{"compound": "wurtzite GaN", "space_group": "P6₃mc", "system": "As-Mg pair (As_N–Mg_Ga), charge 0, spin 1/2, about C3v symmetry, nucleus: Ga with 4 N at 1.94 to 1.95 Å, 4.64 Å from the atom with the most spin, mean of 6 alike", "method": "DFT-HSE06", "remark": "the isotropic part lacks core polarization", "principal ⁶⁹Ga hyperfine value (smallest in size) [MHz]": -2.82, "principal ⁶⁹Ga hyperfine value (middle in size) [MHz]": -5.09, "principal ⁶⁹Ga hyperfine value (largest in size) [MHz]": -5.42}